At the r2SCAN+rVV10 level, SiH$_{2}$Cl$_{2}$ adsorbed on a diamond (111) slab with each outermost C capped by one H (molecularly adsorbed at 1.14 per nm²) shows a surface preparation energy (distortion to the adsorption geometry) of 0.00 eV, an adsorbate distortion energy of 0.00 eV, an interaction energy between the distorted adsorbate and distorted surface of -0.29 eV, an E$_{ads}$,nl (nonlocal dispersion part of the adsorption energy) of -0.23 eV, a ZPE change on adsorption of 0.01 eV and a highest harmonic wavenumber of the adsorbate of 2275 cm⁻¹.
According to r2SCAN+rVV10, MeSH adsorbed on bare monoclinic HfO2(-111) (molecularly adsorbed at 0.76 per nm²) (remark: at best metastable, as a reacted form is lower in r2SCAN+rVV10) has a surface preparation energy (distortion to the adsorption geometry) of 0.19 eV, an adsorbate distortion energy of 0.05 eV, an interaction energy between the distorted adsorbate and distorted surface of -1.36 eV, an E$_{ads}$,nl (nonlocal dispersion part of the adsorption energy) of -0.28 eV, a ZPE change on adsorption of 0.05 eV and a highest harmonic wavenumber of the adsorbate of 3144 cm⁻¹.
According to r2SCAN+rVV10, AlMe2(OiPr) adsorbed on Ge(100)-(2×1), with one OH and one H on each dimer, and every OH on the same side of the row (molecularly adsorbed at 0.78 per nm²) has a surface preparation energy (distortion to the adsorption geometry) of 0.23 eV, an adsorbate distortion energy of 0.46 eV, an interaction energy between the distorted adsorbate and distorted surface of -2.62 eV and an E$_{ads}$,nl (nonlocal dispersion part of the adsorption energy) of -0.47 eV.
According to r2SCAN+rVV10, ZnEt2 adsorbed on bare amorphous Al2O3 (coverage 0.90 per nm², intact) (remark: one small patch, and a learned potential made the glass; at best metastable, as a reacted form is lower in r2SCAN+rVV10; a bond of the surface opens) has a surface preparation energy (distortion to the adsorption geometry) of 0.90 eV, an adsorbate distortion energy of 1.41 eV, an interaction energy between the distorted adsorbate and distorted surface of -3.78 eV and an E$_{ads}$,nl (nonlocal dispersion part of the adsorption energy) of -0.43 eV.
According to r2SCAN+rVV10, Ti(OiPr)4 adsorbed on fluorinated monoclinic ZrO2(-111), with 18.0 F per nm² (molecularly adsorbed at 0.56 per nm²) (remark: the surface is metastable, as it has a lower form; a bond of the surface opens) has a surface preparation energy (distortion to the adsorption geometry) of 1.66 eV, an adsorbate distortion energy of 1.37 eV, an interaction energy between the distorted adsorbate and distorted surface of -5.42 eV and an E$_{ads}$,nl (nonlocal dispersion part of the adsorption energy) of -0.98 eV.
At the r2SCAN+rVV10 level, acetic acid adsorbed on GaAs(100)-(2×2), ending in As dimers with one H each (molecularly adsorbed at 0.78 per nm²) shows a surface preparation energy (distortion to the adsorption geometry) of 0.02 eV, an adsorbate distortion energy of 0.03 eV, an interaction energy between the distorted adsorbate and distorted surface of -0.62 eV and an E$_{ads}$,nl (nonlocal dispersion part of the adsorption energy) of -0.22 eV.
According to r2SCAN+rVV10, SiMe4 adsorbed on a free monolayer of WS2 (molecularly adsorbed at 0.72 per nm²) has a surface preparation energy (distortion to the adsorption geometry) of 0.00 eV, an adsorbate distortion energy of 0.00 eV, an interaction energy between the distorted adsorbate and distorted surface of -0.34 eV and an E$_{ads}$,nl (nonlocal dispersion part of the adsorption energy) of -0.28 eV.
At the r2SCAN+rVV10 level, SiH3(NMe2) adsorbed on bare tetragonal W2N(001), of the β-Mo2N type (molecularly adsorbed at 0.68 per nm²) (remark: partly dissociated, with a bond stretched by over 18%; the surface is metastable, as it has a lower form; at best metastable, as a reacted form is lower in r2SCAN+rVV10) shows a surface preparation energy (distortion to the adsorption geometry) of 0.44 eV, an adsorbate distortion energy of 3.75 eV, an interaction energy between the distorted adsorbate and distorted surface of -7.01 eV and an E$_{ads}$,nl (nonlocal dispersion part of the adsorption energy) of -0.60 eV.
According to r2SCAN+rVV10, trisilylamine adsorbed on α-cristobalite SiO2(101) with 4.9 Si-CH3 per nm² (coverage 0.61 per nm², intact) has a surface preparation energy (distortion to the adsorption geometry) of 0.02 eV, an adsorbate distortion energy of 0.01 eV, an interaction energy between the distorted adsorbate and distorted surface of -0.37 eV and an E$_{ads}$,nl (nonlocal dispersion part of the adsorption energy) of -0.28 eV.
According to r2SCAN+rVV10, Hf(NMe2)4 adsorbed on a free monolayer of MoSe2 (coverage 0.66 per nm², intact) has a surface preparation energy (distortion to the adsorption geometry) of 0.00 eV, an adsorbate distortion energy of 0.12 eV, an interaction energy between the distorted adsorbate and distorted surface of -0.83 eV and an E$_{ads}$,nl (nonlocal dispersion part of the adsorption energy) of -0.64 eV.
According to r2SCAN+rVV10, ZnEt2 adsorbed on hydroxylated rutile SnO2(110), with 4.7 terminal OH and 4.7 bridging OH per nm² (molecularly adsorbed at 0.78 per nm²) (remark: the gap nearly closes, so it's sensitive to the cell and method; at best metastable, as a reacted form is lower in r2SCAN+rVV10) has a surface preparation energy (distortion to the adsorption geometry) of 0.09 eV, an adsorbate distortion energy of 0.09 eV, an interaction energy between the distorted adsorbate and distorted surface of -0.88 eV and an E$_{ads}$,nl (nonlocal dispersion part of the adsorption energy) of -0.44 eV.